Computed values

compound & symmetry & system & functional & remark & volume per atom [A^3/atom] \\
\hline
monoclinic ZrTi3Si2Ge2 & Pm, no. 6 & under biaxial strain of +1.6% in the (010) plane & DFT (r2SCAN) & - & 16.5 \\
rhombohedral CdCoTe2 & R3m, no. 160 & - & DFT (LDA) & not the ground state & 26.8 \\